First-principles data

β-MoGe2 in I4/mmm by r2SCAN+SOC → electronic DOS in a window of about ±0.4 eV centered on the Fermi energy 0.200 states/eV per atom